Calculated properties

When the (100) facet of ordered Ga0.2Al0.8P in I-4, No. 82 (4.4 Å film) is calculated with SevenNet-0 (machine-learned potential), the surface energy is 1.0 J/m2.
When Co on the Ga site (Co_Ga) in ordered In0.5Ga0.5N in P-4m2, No. 115 (under -2% of biaxial strain in the (001) plane, 1 in 8) is calculated with PBE, the lattice constant a is 3.312 Å, the lattice constant c is 4.935 Å, the mean distance from the doped site to its 4 nearest neighbours is 1.962 Å and the change in volume per atom is -0.153 %.
We ran BLYP on the (010) facet of Ru2Pt in Immm, No. 71 (9.6 Å film) and found that its density of states within about 0.2 eV of the Fermi level is 1.283 states/eV per atom.
We ran PBE on Au on the Mg site (Au_Mg) in ordered Mg0.5Zn0.5O in P-4m2, No. 115 (under +2% of biaxial strain in the (001) plane, 1 in 8) and found that its net spin moment of the cell is 0.999 μB and its largest spin moment on one atom is 0.329 μB.
When the (11-20) facet of ordered Sc0.75Al0.25N in R-3m, No. 166 (7.7 Å film) is calculated with PBEsol, the electron affinity is 3.2 eV.
We ran SevenNet-l3i5 (machine-learned potential) on the (110) surface of Ti in Fm-3m (8.6 Å film) and found that its surface energy is 1.3 J/m2. In the lab, Ti (phase not stated) shows a mean surface energy of 1.7 J/m² (high temperature, printed temperature unit doubtful).
When Co substituting for Ni in FeNiB2 in Amm2 (1 in 6) is calculated with MACE-MPA-0 (machine-learned potential), the substitution energy is -0.4 eV.
When the (110) facet of CaB6 in Pm-3m, No. 221 (5.9 Å film) is calculated with LDA, the calculated band gap is 0.0 eV. In the lab, bulk CaB6 (Pm-3m) shows a band gap of 1.0 eV.